ordered Ge$_{0.5}$Si$_{2.5}$N$_4$ [R$\bar{3}$m], at p = 3 GPa
functional: HSE06@PBE
calculated direct gap E$_g$,dir: 3.687 eV

SbTaS$_4$ [Cm], at p = 3 GPa
functional: DFT-LDA
volume per atom: 19.4 Å^3/atom

TiRuNiPt [P4mm]
functional: RPBE
DOS within ~0.2 eV of E$_F$: 1.068 states/eV per atom
Fermi velocity averaged over the Fermi surface: 2.142 10⁵ m/s

ordered W$_{0.5}$Mo$_{0.5}$Te$_2$, ultrathin sheet
functional: DFT (PBE)
ionization energy: 4.78 eV

antimony sulfobromide [Pnma], with the lattice vectors of SbSI
functional: r2SCAN+D3(BJ)
remark: doubtful
hole effective mass m$_h$* harmonically averaged over directions: 1.067 m_0

In2GaSe3 [P-3m1]
functional: revPBE
DOS within ~0.2 eV of E$_F$: 0.406 states/eV per atom

CdZnIn$_4$O$_8$ [F$\bar{4}$3m], uniaxial strain ε = +1.5% along [001]
functional: HSE06@PBE
calculated direct gap E$_g$,dir: 2.607 eV

ordered AlP$_{0.5}$Sb$_{0.5}$ [R$\bar{3}$m]
functional: SevenNet-l3i5 (machine-learned potential)
remark: without LO-TO splitting
top zone-centre optical mode: 270 cm-1